Calculated properties

Formula; Symmetry; Functional; Result
Pt2Co3AgAl6; P-3m1; revPBE; total magnetic moment per atom 0.14 μB per atom
SnGe3Te4; Cm; PBEsol; formation energy -0.14 eV per atom